| compound | space group | system | theory | remark | result |
|---|---|---|---|---|---|
| one Ti atom on free-standing monolayer 1H-MoS2 with two neighbouring S vacancies in the upper face | - | - | r²SCAN+rVV10 | not checked against measurements; from below, a trap on the path costs more to leave | permeation barrier through the sheet from the upper side, relative to the adsorption site where the atom lands 3.15 eV; activation energy for passing through the sheet from below, starting from the landing site 1.37 eV |
| ZnO | - | O self-interstitial (O$_{i}$), charge +1, C1 symmetry, atom: the defect's O, with 1 O and 2 Zn as neighbours | DFT-r2SCAN | a nearby empty level may soften the modes too much | largest eigenvalue of the on-site force-constant matrix (all other atoms held fixed) 31.6 eV/Å²; intermediate principal value of the onsite force-constant tensor Φ$_{ii}$ (all other atoms clamped) 11.0 eV/Å²; smallest eigenvalue of the on-site force-constant matrix with all other atoms held fixed 1.43 eV/Å² |
| thermal ALD of Mo$_{3}$Si on Si-terminated Mo$_{3}$Si(110) using MoI$_{4}$ and then SiH$_{2}$I$_{2}$ | - | doses: 10 Pa for 2 s then 100 Pa for 10 s, with 5 s purges | a mean-field microkinetic model on RPBE//rev-vdW-DF2 (worse than guessing on published processes) | this model missed its lab check; growth from the precursor alone may be false; some by-products' volatility is assumed; self-limited growth, off the film's composition | net Mo GPC at 100 °C 3.6 atoms/nm²; net Si GPC at 100 °C 7.2 atoms/nm² |
| the reaction Ru(cyclo[C(CHCH3)CHCHCHCHCH])(CH2CHCHCH2)* → Ru(CH2CHCHCH2)* + cyclo[C(CHCH3)CHCHCHCHCH]* on Ru(10-11) | - | - | harmonic transition-state theory on optB88-vdW//rev-vdW-DF2 | the same calculation in rev-vdW-DF2 missed its lab check on barriers; no saddle, and the path may rise further | log₁₀(k_−1/s⁻¹), reverse step, per site with θ = 1 for each reacting adsorbate, T = 300 °C 7.8 |
| a-Al$_{2}$O$_{3}$ slab with 7.2 surface OH per nm² | - | reaction [C2H3O2]* + MoCl5 → Cl* + [C2H3O2]MoCl4* at a full inhibitor layer of acetic acid (bound by AcOH + OH* → C2H3O2* + H2O; 5.4 per nm²), 1.11 nm² slab cell, gas phase at 10 Pa | transition-state theory on optB88-vdW//r²SCAN+rVV10 | not checked against measurements; an unconfirmed saddle; one patch of a glass that a learned potential made; other bonds change too; the product can fall back, so it assumes a further step that takes 1 s; the reference layer relaxed to a lower form; the slab has a lower form; with estimated vibrations | common logarithm of the net per-site reaction rate in s⁻¹ at 250 °C, competition from other reactions ignored -13.8; common logarithm of the net per-site reaction rate in s⁻¹ at 400 °C, competition from other reactions ignored -14.2; common logarithm of the net per-site reaction rate in s⁻¹ at 550 °C, competition from other reactions ignored -14.4 |
| glassy Ga$_{2}$O$_{3}$ | - | O atom (neighbours Ga at 1.82 Å (which has 4 O), Ga at 1.92 Å (5 O), Ga at 1.93 Å (6 O); 2.81 Å from the defect) at an O vacancy (charge +1; the missing O was bonded to 3 Ga; nearest metals Ga at 1.9 Å, Ga at 2.0 Å, Ga at 2.2 Å, Ga at 3.1 Å and Ga at 3.3 Å) | LAK on r²SCAN geometries | a learned potential made the glass; this form is never the stable one in HSE06 | s-projected atomic spin population (PAW sphere) 0.005 electrons; α minus β p-electron population in the atom's PAW sphere 0.042 electrons |
| perovskite (BaTiO$_{3}$)_8 containing 1 substitutional Ge at Ti positions | - | R3m, stress-free | DD-PBE0 on r²SCAN+rVV10 geometries | not checked against measurements | computed E$_{gap}$ 3.81 eV |
| TiAl | No. 123 | randomly located aluminum vacancy defects (V_Al), Al-site fraction 24%, overall site fraction 11.8/100, no phonons, direction-averaged | r²SCAN + Kubo-Greenwood on PBEsol geometries | not checked against measurements; the lattice partly rebuilt itself on relaxing; a cell changed shape, which a film might not allow | ρ$_{0}$ 199 μΩ·cm; concentration-normalised residual resistivity of the defects 17 μΩ cm per % of sites |
| a-InGaZnO$_{4}$ model prepared by cooling at 3 K/ps | - | In atom (with a share of the trapped electrons; neighbours O at 2.22, 2.28, 2.29 and 2.44 Å; nearest metal Zn at 2.57 Å; 2.66 Å from the defect) at interstitial H (charge -1; as a hydroxyl; nearest metals Ga at 2.4 Å, In at 2.4 Å, Zn at 2.4 Å, In at 2.7 Å and Ga at 3.4 Å) | HSE06 on r²SCAN geometries | such values missed their lab check, which had only other elements; a learned potential made the glass; metals trap two of the electrons, and in HSE06 such forms are almost never as stable as charge +1; includes a lasting rearrangement of the glass | ¹¹⁵In C_Q -292 MHz; quadrupolar asymmetry 0.20 |
| reaction CH$_{4}$* → CH$_{3}$* + H* on Rh(111) precovered with 7.9 CH$_{3}$ per nm² | - | lateral cell area: 1.01 nm² | rev-vdW-DF2 | the barrier may be too high, as the path starts above the reactants' lowest state; the layer rearranges into a higher form than its reference, and a lower one may exist; the search may have missed a lower arrangement of the layer | C-H separation at the saddle point for the dissociating bond 1.52 Å; modulus of the imaginary harmonic frequency of the transition structure on a rigid slab 857 cm-1; net atomic Bader charges summed over the adsorbate in the transition state -0.04 e; change in forward activation energy on including zero-point energy -0.10 eV |
| gas-phase reaction Zn(tfac)2 → Zn(tfac) + tfac | - | tfac: trifluoroacetylacetonato | a collision-limit estimate on PBE0-D3(BJ) | not checked against measurements | log10 of the upper-bound first-order rate constant (s⁻¹) in the high-pressure limit at 200 °C -24.5; log10 of the upper-bound first-order rate constant (s⁻¹) in the high-pressure limit at 300 °C -16.5; log10 of the upper-bound first-order rate constant (s⁻¹) in the high-pressure limit at 400 °C -10.9 |
| HfZrO$_{4}$ | No. 7 | Si at the Hf position complexed with an O vacancy (Si$_{Hf}$–V$_{O}$), -2 charge state, polar o-phase, Hf and Zr ordered on alternate (001) planes, O site with O–Hf = 2.04–2.13 Å (×2) and O–Zr = 2.17 Å (×1) | DFT-r2SCAN | - | Bader atomic charge at a single O site (distance to defect centre: 1.9 Å) -1.51 e; Bader atomic charge at a single O site (distance to defect centre: 2.1 Å) -1.50 e; ⟨q$_{Bader}$⟩ over 2 O atoms at 2.8 Å from the defect centre -1.27 e; Bader atomic charge at a single Hf site (distance to defect centre: 2.8 Å) 2.47 e; Bader atomic charge at a single O site (distance to defect centre: 2.9 Å) -1.32 e; Bader atomic charge at a single Zr site (distance to defect centre: 3.0 Å) 2.57 e |
| tetragonal (P4mm) PbTiO$_{3}$(001) sandwiched between RuO$_{2}$-terminated SrRuO$_{3}$(001) electrodes under short-circuit conditions | - | PbO-terminated film of 13 cation planes, cubic perovskite SrRuO$_{3}$ electrodes coherently strained to the film, sharp interfaces, monodomain | r²SCAN+rVV10 | not checked against measurements; a band edge is near the Fermi level in r2SCAN+rVV10, so carriers may spill into the film | out-of-plane polarization ratio P$_{mid}$-film/P$_{bulk}$ 64 % |
| atomic Cl adsorbed on graphite(0001) | - | areal density of adsorbates: 0.77 nm⁻² | r²SCAN+rVV10 | - | surface deformation energy 0.02 eV; interaction energy of the strained adsorbate and surface in the distortion/interaction analysis -0.91 eV; non-local van der Waals contribution to the adsorption energy -0.12 eV; ZPE change on adsorption 0.01 eV |
| loss of one H atom from adsorbed CoHCl to the Co(0001) surface, leaving CoCl* and H* | - | - | r²SCAN+rVV10//rev-vdW-DF2 | this method puts whole depositions too far uphill | Δ$_{r}$E for separately adsorbed species -0.27 eV |
| TiN | - | S at the N position complexed with a N vacancy (S$_{N}$–V$_{N}$), lowest-energy state along the hop path | DFT-PBEsol | a rival form or path lies close; not checked against measurements | defect relaxation volume 10.3 Å^3 |